{"compound": "Ru2PtAg intermetallic", "space_group": "R3m, #160", "method": "r2SCAN+SOC", "remark": "doubtful: it includes the strain energy of another functional's geometry", "E_form [eV per atom]": 0.12}
{"compound": "InSnSb (indium tin antimonide)", "space_group": "P3m1, #156", "method": "HSE", "remark": "doubtful: it includes the strain energy of another functional's geometry", "E_form [eV per atom]": 0.01}
{"compound": "Mo2SSeTe2", "space_group": "Cm, #8", "system": "atomically thin sheet, 3-layer slab", "method": "r2SCAN+D3(BJ)", "hole effective mass (harmonic mean over directions) [m_e]": 1.700}
{"compound": "Mg6In2Ga intermetallic", "space_group": "P-62m, #189", "system": "neutral Ga_i, 27-atom supercell, elemental reference states", "method": "r²SCAN", "remark": "doubtful", "formation enthalpy [eV]": 1.56}
{"compound": "Th2Pd2In intermetallic", "space_group": "P4/mbm, #127", "system": "Ga_In, 1 out of 6", "method": "GGA-PBEsol", "energy of substitution [eV]": 0.13}
{"compound": "Cu2Ba4HgZnO8", "space_group": "I4/mmm, #139", "method": "PBEsol+D3(BJ)", "remark": "doubtful: it includes the strain energy of another functional's geometry", "mixing energy relative to HgBa2CuO4 and ZnBa2CuO4 in the P4/mmm structure [meV/atom]": 1.573}
{"compound": "VW2MoSi8 (vanadium tungsten molybdenum silicide)", "space_group": "P4/mmm, #123", "system": "Sb_Si (next to 5 Si, 4 V and 1 W), 1 out of 32", "method": "GGA-PBEsol", "density of states within about 0.4 eV of the Fermi energy [states/eV per atom]": 0.219}
{"compound": "HgBa2CuO4 (mercury barium copper oxide)", "space_group": "P4/mmm, #123", "system": "neutral Li_i, 32 atoms/cell", "method": "r²SCAN", "maximum host-atom displacement [Å]": 1.496}
{"compound": "K2MgSnS4", "space_group": "I-42m", "method": "HSE", "E_form [eV per atom]": -1.13}
{"compound": "Au3Ag2In3 intermetallic", "space_group": "P63/mcm, #193", "method": "r²SCAN", "E_form [eV per atom]": -0.19}
{"compound": "Ba2SrPbSe4 (barium strontium lead selenide)", "space_group": "P2/m, #10", "system": "neutral Va_Ba (site 2 of 2), 32 atoms/cell", "method": "r2SCAN+rVV10", "remark": "doubtful: the moment doesn't fit the electron count, so bands are partly filled on this k-mesh", "net spin magnetic moment per cell [Bohr magnetons]": 1.383, "largest atomic spin magnetic moment [Bohr magnetons]": 0.090}
{"compound": "Ni7Ca3SiGe", "space_group": "R3m, #160", "method": "LAK", "remark": "doubtful: it includes the strain energy of another functional's geometry", "mixing energy relative to Ca3Ni7Si2 and Ca3Ni7Ge2 in the R-3m structure [meV/atom]": 3.860}